outward P diffusion at W(110) (P at 1.8 atoms/nm², initial state the most stable site 2.15–4.3 Å beneath the surface, final state the most stable surface site) was studied in RPBE on rescaled rev-vdW-DF2 geometries (remark: not checked against measurements; the saddle leads to a state with a displaced host atom; not the effective barrier, as the route passes a lower minimum that would trap the atom), where its energy of the saddle point relative to the starting site (without zero-point energy) equals 0.11 eV.
the reaction Si2H6* → SiH3SiH2* + H* on Si-terminated NbSi2(10-12) precovered with 5.2 I per nm² (1.53 nm² cell) was studied in r2SCAN+rVV10//rev-vdW-DF2 (remark: the same calculation in rev-vdW-DF2 missed its lab check on clean surfaces' barriers; the surface itself rearranges; an adsorbed state may be short-lived; the layer rearranges into a higher form than its reference, and a lower one may exist; no saddle, as the path falls straight to the products; the top lies below the separated reactants or products), where its energy of the proposed path's top above the adsorbed reactant equals -0.04 eV.
Within RPBE//r2SCAN+rVV10, the reaction NH2(surface) + HF(g) → F(surface) + NH3(g) on GaN(10-10):NH2,H (one NH2 per top Ga, one H per top N) with 2.0 NH2 nm⁻² → F (surface unit cell of 0.99 nm²) (remark: not checked against measurements) is found to have a mean reaction energy (from zero up to this coverage) of -1.10 eV and a mean reaction energy (from 1.0 per nm² up to this coverage) of -1.10 eV.
Within r2SCAN+rVV10, a free-standing (101) film of 5 cation layers cut from tetragonal (P42/nmc) HfO2 (indexed on a 3.6 × 3.6 × 5.2 Å cell, with 4 × (O replaced by 2 F) on each face per 45 Å² cell) (remark: not checked against measurements; it may have no barrier to the lower form; only metastable) is found to have a surface stress along the cell's 7.13 Å edge (positive if tensile) of -1.34 N/m, a surface stress perpendicular to the cell's 7.13 Å edge (positive if tensile) of -0.57 N/m and a magnitude of the shear surface stress along the cell's 7.13 Å edge of 0.03 N/m.
Calcium diffusion by exchange with a vacancy in Ni-Al compound NiAl (Pm-3m) (starting from Ca_Ni + V_Ni, lowest-energy pair with Ca moved to the Al site) was studied in r2SCAN (remark: not checked against measurements; may not be converged with the cell's size; the host rearranges differently round the pair and the lone vacancy), where its solute-vacancy binding energy (positive if they attract) equals 0.24 eV.
A free-standing (001) nanofilm (thickness 1.17 nm) of TaAs (tantalum arsenide) (I4_1md) (asymmetric slab of 8 atomic layers, ordered O adlayer (8.4 atoms/nm²) on the Ta-terminated top surface, 300 K, transport along the higher-conductivity in-plane <100> direction) was studied in r2SCAN (remark: not checked against measurements), where its ballistic conductance per width (Fermi level shifted by -0.2 eV) equals 6.26 G₀/nm, its ballistic conductance per width (Fermi level shifted by -0.1 eV) equals 5.28 G₀/nm, its ballistic conductance per width (Fermi level shifted by +0.1 eV) equals 3.84 G₀/nm and its ballistic conductance per width (Fermi level shifted by +0.2 eV) equals 3.55 G₀/nm.
the reaction Cu(P(CH3)3)(acac)* → Cu(CH3C(O)CHC(CH2)O)(P(CH3)3)* + H* on Cu(111) (acac: acetylacetonate) was studied in r2SCAN+rVV10//rev-vdW-DF2 (remark: the same calculation in rev-vdW-DF2 missed its lab check), where its activation barrier from the adsorbed reactant equals 0.91 eV and its energy of the transition state relative to the gas-phase reactant equals -1.42 eV.
Within r2SCAN, BeTe (beryllium telluride) (F-43m) (tensile axis ∥ [110], all other σ_ij = 0) is found to have a transverse strain (along [001], at 15% tensile strain) of -6.1 %, a transverse strain (along [001], at 17.5% tensile strain) of -7.2 %, a transverse strain (along [001], at 20% tensile strain) of -8.3 %, a transverse strain (along [001], at 22.5% tensile strain) of -9.3 %, a transverse strain (along [001], at 25% tensile strain) of -10.4 % and a transverse strain (along [001], at 27.5% tensile strain) of -11.4 %.